Calculated properties

| crystal | space group | system | theory | remark | result |
|---|---|---|---|---|---|
| ordered CaIn<sub>1.5</sub>Ga<sub>0.5</sub>Te<sub>4</sub> | Pm, #6 | - | DFT (r2SCAN) | without LO-TO splitting | top optical phonon 216 cm-1 |
| AgCuMo<sub>5</sub>Ti | Pmm2, #25 | - | DFT-PBEsol | doubtful | electron-phonon coupling constant λ 1.646; electrons' mean free path at 300 K 1.014 nm |
| orthorhombic Bi<sub>2</sub>O<sub>5</sub>Si | Cmc2<sub>1</sub>, #36 | -2% uniaxial strain along [100] | DFT (r2SCAN) | - | volume 13.8 Å³/atom |
| In<sub>2</sub>Se<sub>2</sub>Te<sub>2</sub>Zn | C2, #5 | - | PBE0 | - | calculated band gap 2.13 eV |